the reaction HCOOH* → HCOO* + H* on Mo(321) precovered with 2.7 CH2CHCH2 per nm², 1.11 nm² cell / optB88-vdW//rev-vdW-DF2 (remark: the same calculation in rev-vdW-DF2 missed its lab check on clean surfaces' barriers; any barrier to entering the layer is left out) / E_TS − E(gas-phase reactant): -1.38 eV
reaction Ir(EtCp)(cod)* → Ir(cyclo[CCH2CH2CHCHCH2CH2CH])(EtCp)* + H* on Ir(211) precovered with 7.7 NH per nm², 1.82 nm² cell, cod: 1,5-cyclooctadiene / rev-vdW-DF2 (remark: this method missed its lab check on clean surfaces' barriers; any barrier to entering the layer is left out) / E_TS − E(gas-phase reactant): -0.07 eV
surface reaction CH3CH2I(a) → C2H5(a) + I(a) on Ru(0001) at a pre-existing C2H5 coverage of 4.9 nm⁻², in-plane cell area 1.02 nm² / rev-vdW-DF2 (remark: this method missed its lab check on clean surfaces' barriers; the layer has a lower arrangement that the search missed; the program warned about an electronic state; the search may have missed a lower arrangement of the layer; any barrier to entering the layer is left out) / E_TS − E(gas-phase reactant): -0.43 eV
Rh(100): cyclo[C(CH2CH3)CH2CH2CH2CH]* → cyclo[C(CH2CH3)CH2CH2CHCH]* + H* / RPBE//rev-vdW-DF2 / E_TS − E(gas-phase reactant): 0.53 eV
the reaction RuCl2(CO)3* → RuCl2(CO)2* + CO* on Al-terminated RuAl(100) precovered with 14.9 Al per nm², 1.07 nm² cell / optB88-vdW//rev-vdW-DF2 (remark: the same calculation in rev-vdW-DF2 missed its lab check on clean surfaces' barriers; the layer is metastable; only an estimate, as no saddle converged; further bonds break past the saddle) / E_TS − E(gas-phase reactant): -3.85 eV / E_TS(covered) − E_TS(clean), both relative to the gas phase: -0.06 eV